* Al_6 on clean Ti-terminated TiN(111), most favorable lying-down configuration: PBEsol (remark: the slab's magnetism may be an artefact) shortest Al-Al internuclear distance in the cluster 2.68 Å, distance to the nearest surface Ti atom 2.67 Å, overall charge state of the cluster from Bader charge analysis -2.34 e, total Hirshfeld spin moment of the cluster 0.0 μB, metal–support adhesion energy of the whole cluster, with the free cluster held in its adsorbed shape (positive if bound) 15.35 eV
* cubic Ta (Im3̄m), Si solute: r2SCAN (remark: this method missed its lab check on differences between solutes) equilibrium vacancy-mechanism diffusion activation energy Q, measured from its lowest-energy site 3.52 eV
* zircon-type HfSiO₄, P(Si), charge -2, spin 1/2, about C1 symmetry, nucleus: Hf with 8 O at 2.03 to 2.29 Å, 3.47 Å from the atom with the most spin: r²SCAN on HSE06 geometries (remark: this charge is never the stable one) ∫(ρ↑ − ρ↓) dV over the atom's Voronoi cell 0.005 electrons
* Ti at the Σ9 (221)[11̄0] symmetric tilt grain boundary in fcc Rh, occupying Rh lattice sites, 2.31 solutes per nm²: LAK + Landauer transport (remark: the same calculation in r2SCAN missed its lab check on pure metals' clean boundaries; may not be converged) RA_doped − RA_clean 0.119 fΩ m², RA product 0.515 fΩ m², average electron reflection coefficient 54.0 %, areal Landauer conductance 1.047 ×10¹⁵ S/m²
* Al(CH₂CHCH₂)(CH₃)₂ on the Al/Ir-terminated (110) surface of IrAl: detailed balance with unit sticking on RPBE//rev-vdW-DF2 (remark: the same calculation in rev-vdW-DF2 missed its lab check on binding energies; some starts fell apart, so it may be short-lived) log10(k_des/s⁻¹) at 200 °C 6.7, log10(k_des/s⁻¹) at 300 °C 9.0, log10(k_des/s⁻¹) at 400 °C 10.6
* gaseous SiMe3(dmae)⁺, doublet, cation of: (2-dimethylaminoethoxy)trimethylsilane: ωB97X-D3(BJ) stockholder (Hirshfeld) charge on Si 0.45 e, Hirshfeld charge per methyl ligand -0.05 e, Hirshfeld charge on the 2-dimethylaminoethoxo ligand 0.73 e, net Hirshfeld spin population at the Si site 0.00, Hirshfeld fragment spin population per methyl ligand 0, Hirshfeld spin population on the 2-dimethylaminoethoxo ligand 1
* removal of one bromine atom from an isolated SnH₃Br molecule to leave SnH₃: r²SCAN-D4//ωB97X-D3(BJ) (remark: not checked against measurements) ΔE_diss(0 K) 3.39 eV
* tetragonal LaZn₂Al₂ (I4/mmm), cell and coordinates from the r²SCAN meta-GGA: LAK + Boltzmann transport with a constant mean free path (remark: not checked against measurements) transverse ordinary magnetoresistance Δρ/ρ_0 (three-axis mean, B × mean free path = 100 T·nm) 1.5 %, transverse ordinary magnetoresistance Δρ/ρ_0 (three-axis mean, B × mean free path = 1000 T·nm) 41 %, three-axis-averaged longitudinal orbital magnetoresistance at Bλ = 100 T·nm 0.98 %, three-axis-averaged longitudinal orbital magnetoresistance at Bλ = 1000 T·nm 26 %
* neutral Sc atom interacting with a neutral Ti atom in vacuum, lowest-energy state found, with respect to the isolated atoms: scalar-relativistic LDA (remark: not checked against measurements) V(r = 1.1 Å) 41.56 eV, V(r = 1.2 Å) 24.92 eV, V(r = 1.3 Å) 13.92 eV, V(r = 1.4 Å) 6.826 eV, V(r = 1.5 Å) 2.396 eV, V(r = 1.6 Å) -0.231 eV
* aqueous-phase oxidation of the germanium–hydrogen bond of GeH₂(GeH₃)-H, a cluster representing germanium, by peroxyacetic acid, one-step oxidation pathway at c_etchant = 1 M, model with 3 additional explicit H₂O: PBE0-D3(BJ)/SMD//B3LYP-D4 (remark: this method missed its lab check; the change with temperature is unreliable; B3LYP-D4 and ωB97M-V disagree, so the saddle may be misplaced; ωB97M-V's barriers for Ge and SiGe are far above those from measured etch rates) per-bond log10 TST rate (rate in s⁻¹) for 1 M etchant at T = 80 °C -3.3
* bilayer α-In₂Se₃ with AbBcA BaCcB stacking (tetrahedral sides facing away from each other), strain: -2% biaxial, stacking order: bottom → top, anions: uppercase: r²SCAN+rVV10 (remark: not checked against measurements; a layer's own planes slip at some shifts, so it may keep its form only by symmetry) VBM vs. upper vacuum level (at 0.26 of Γ→M) -5.128 eV, layer-resolved VBM weight (layer 1, numbered bottom to top) 56 %, layer-resolved VBM weight (layer 2, numbered bottom to top) 44 %, E_CBM(Γ) − E_vac (top side) -4.065 eV, CBM weight on layer 1 from the bottom 49 %, CBM weight on layer 2 from the bottom 51 %
* Mo(110) (clean) vs. a-SiO₂ (4.1 OH nm⁻²), initial uptake of MoO2Cl2 after the inhibitor pivalic acid (100 Pa; a full layer wherever it stays), at 10 Pa precursor: transition-state theory on r²SCAN+rVV10 (no better than guessing on published processes) (remark: this method missed its lab check on sticking probabilities; first steps on ideal surfaces, not a film's selectivity; one patch of a glass that a learned potential made; the limits are for a further step that takes 1 s or no time; the slab has a lower form; this approach missed its lab check on selectivity) lower limit of log_10[R_uptake(Mo(110))/R_uptake(SiO₂)] at 250 °C 0.7, orders of magnitude by which uptake on Mo(110) is faster than on SiO₂ at 250 °C, upper limit 5.0
* amorphous HfF4, reaction Hf(PMe3)2* + 4 F* → Hf vacancy + HfF4(PMe3)2(g) at a top Hf atom (originally bonded to 6 F), 1.39 nm² cell: ωB97M-V//r²SCAN+rVV10 (remark: not checked against measurements; a state may be metastable; one site of one small amorphous model) energy change on desorption of the etch product 3.43 eV
* gas-phase reaction HfEt(OMe)3 → HfEt(OMe)2 + OMe: PBE0-D3(BJ) Hf-O internuclear distance to the outgoing ligand in the undissociated reactant 1.911 Å, total Wiberg-Mayer bond index to the leaving ligand 1.01, relaxed force constant of the dissociating bond 406 N/m, q_Bader(leaving ligand) in the reactant -0.66 e, D_e to unrelaxed fragments 525 kJ/mol
* amorphous InGaZnO_x (In/Ga/Zn molar ratio 10/1/1), O atom (bonded to 4 In; 2.78 Å from the defect) at interstitial H (charge -1; as H on metal; nearest metals In at 1.8 Å, In at 2.1 Å, In at 2.9 Å, In at 2.9 Å and In at 3.2 Å): HSE06 on r²SCAN geometries (remark: such values missed their lab check; a learned potential made the glass; usually not the lowest form at this charge) electric quadrupole coupling constant C_Q of the O-17 nucleus -1.91 MHz
* intermediate in the gas-phase ligand metathesis Al(CH₃)₂Cl + Zn(C₂H₅)₂ → Al(C₂H₅)(CH₃)₂ + Zn(C₂H₅)Cl, singlet, both breaking and forming bonds present: PW6B95-D3(BJ)//ωB97X-D3(BJ) (remark: not checked against measurements) H − H(separated reactants) at 298 K -67.0 kJ/mol